Computed values

orthorhombic VB (Pnma)
functional: HSE06
formation energy per atom: -1.0 eV per atom
lab value: VB (Cmcm): formation enthalpy = -138.49 kJ/mol (298 K)

SrZn (Pnma), (001) surface, 12.4 Å film
functional: r2SCAN
mean nearest-neighbor separation: 2.887 Å
slab thickness between the outermost nuclei: 11.02 Å
shortest interatomic contact: 2.525 Å

tetragonal Sc3Ru2Ni (P4/mmm)
functional: vdW-DF2
electronic density of states near the Fermi level (within about 0.4 eV): 0.579 states/eV per atom

tetragonal MnFe6Ni7 (P4/mmm), Au at the Ni position (site 2 of 4), Au doping level: 14.3%
functional: r2SCAN
electronic density of states near the Fermi level (within about 0.4 eV): 0.588 states/eV per atom
spin polarization near the Fermi level: -51.93 %
highest spin moment of any atom: 3.555 Bohr magnetons

tetragonal Ti2Pt(100) (I4/mmm), 9.4 Å thick film
functional: PBEsol
WF: 3.8 eV

tetragonal YScInAl (P4mm), Cd at the In position, sublattice concentration 1/8
functional: optPBE-vdW
electronic density of states near the Fermi level (within about 0.4 eV): 0.634 states/eV per atom

Ga7As2Sb5 (I-4m2), neutral Ga vacancy (site 3 of 4), 28-atom cell, from the pure elements
functional: r2SCAN
defect formation energy: 2.9 eV

Sc2In2GaN5 (Immm)
functional: HSE06
calculated widest DOS gap near the Fermi level EF: 2.010 eV
calculated energy of the lowest unoccupied state relative to the highest occupied state: 2.010 eV

monoclinic LaSb2(010) (P21/c), 10.9 Å thick film
functional: HISS
WF: 3.8 eV

orthorhombic Sc4As3Te (Cmmm), Lu at the Sc position (next to 5 As and 1 Te), sublattice concentration 1/16
functional: PBEsol
electronic density of states near the Fermi level (within about 0.4 eV): 0.293 states/eV per atom

orthorhombic WAu5Zn2 (Fmmm)
functional: r2SCAN
cell length a: 6.020 Å
cell parameter along the b axis: 7.391 Å
cell parameter along the c axis: 11.83 Å
ρ: 16.39 g/cm³
mean nearest-neighbor separation: 2.772 Å
average nearest-neighbor distance around Zn (CN = 12): 2.856 Å

Hf6C3N2O (C2/m), (100) surface, 13.7 Å film
functional: PBEsol
WF: 2.7 eV

rhombohedral Ag3Cu7 (R-3m)
functional: r2SCAN
formation energy per atom: 0.1 eV per atom

RhPtGe (F-43m), (110) surface, 6.1 Å film
functional: r2SCAN
mean nearest-neighbor separation: 2.450 Å
slab thickness between the outermost nuclei: 4.208 Å
shortest interatomic contact: 2.403 Å

tetragonal Cu2Bi2O2SSe (P4mm), 2D form, 3L
functional: SOGGA
remark: doubtful
WF: 6.0 eV

hexagonal Sc3ZnN2 (P63/mmc)
functional: MS-PBEl
electronic density of states near the Fermi level (within about 0.4 eV): 0.458 states/eV per atom